{"formula": "ordered Sn0.5Ge0.5(10-10) surface", "sg": "No. 194", "case": "6.7 Å thick", "xc": "DFT (PBEsol)", "vacuum work function [eV]": 4.54}
{"formula": "MgAg3", "case": "(111)-oriented slab, around 7 angstroms thick, outermost magnesium swapped out for lead", "xc": "DFT (LDA)", "remark": "doubtful", "vacuum work function [eV]": 4.44}
{"formula": "TaWS4", "sg": "No. 8", "case": "isolated sheet, 2-layer-thick film", "xc": "MS2", "vacuum work function [eV]": 5.82}
{"formula": "Zn2PBr", "sg": "No. 160", "case": "isolated sheet, 3-layer-thick film", "xc": "PBE+D3(BJ)", "remark": "doubtful", "vacuum work function [eV]": 4.12}
{"formula": "FePd2Ni4(100) surface", "sg": "No. 12", "case": "8.5 Å thick", "xc": "DFT (r2SCAN)", "vacuum work function [eV]": 4.59}
{"formula": "LaIrSi3(100) surface", "sg": "No. 107", "case": "8.6 Å thick", "xc": "vdW-DF2", "vacuum work function [eV]": 3.95}
{"formula": "Hf2TiC2O(110) surface", "sg": "No. 139", "case": "9.1 Å thick", "xc": "WC", "vacuum work function [eV]": 3.04}
{"formula": "gold", "case": "(111)-oriented slab, around 12 angstroms thick, outermost gold swapped out for silver", "xc": "DFT (PBEsol)", "vacuum work function [eV]": 4.69}
{"formula": "FeNbSe4", "sg": "Cm", "case": "sheet, 3 layers", "xc": "r²SCAN+rVV10", "remark": "doubtful", "vacuum work function [eV]": 5.04}
{"formula": "Ni2MnGa", "case": "(100)-oriented slab, ~8 Å thick ({110} of the parent tetragonal lattice)", "xc": "DFT (PBE)", "vacuum work function [eV]": 4.45}
{"formula": "rhodium", "case": "(0001)-oriented slab, with a thickness of about 11 Å", "xc": "DFT (LDA)", "vacuum work function [eV]": 5.68}
{"formula": "Ta4C5(001) surface", "sg": "No. 87", "case": "8.8 Å thick", "xc": "DFT (PBE)", "vacuum work function [eV]": 4.53}
{"formula": "tungsten carbide", "case": "(11-20)-oriented slab, around 9 angstroms thick, outermost carbon swapped out for phosphorus", "xc": "DFT (PBE)", "vacuum work function [eV]": 5.01}
{"formula": "NbWSi4", "case": "(010)-oriented slab, ~12 Å thick ({001} of the parent tetragonal lattice)", "xc": "DFT (PBEsol)", "vacuum work function [eV]": 4.36}
{"formula": "MgCuAl2", "sg": "Cmcm", "case": "(010) surface, 9.2 Å film", "xc": "DFT (PBEsol)", "vacuum work function [eV]": 3.70}
{"formula": "Mg3Ru2(001) surface", "sg": "No. 213", "case": "3.5 Å thick", "xc": "DFT (PBE)", "vacuum work function [eV]": 3.85}